Computed values

[RuF5(H2O)]⁻(aq), octahedrally coordinated, triplet spin state by ωB97M-V/SMD//B3LYP-D4 with no outer waters => smallest Wiberg bond order among the Ru–F bonds 0.47, largest Wiberg index of any bond between ruthenium and fluorine 0.59, Wiberg index of the ruthenium–water bond 0.33